Computed values

orthorhombic GeTe (Pca2₁)
functional: HSE06 hybrid DFT
computed minimum direct band gap: 0.68 eV

rock-salt RbI
functional: HSE06 hybrid DFT
computed minimum direct band gap: 4.93 eV
experiment: band gap = 6.1 eV (rocksalt)

triclinic Ag₄Nb₅MoO₁₅F₅ (100) (P1)
functional: HSE06, with the vacuum from r2SCAN+rVV10
electron affinity χ of the lowest-energy surface calculated with HSE06: 6.63 eV

orthorhombic CaOsSi₂ (Cmcm)
functional: r2SCAN meta-GGA
calculated density: 6.39 g/cm3
cohesive energy: 5.34 eV per atom
Fermi-level density of states: 0.354 per eV per atom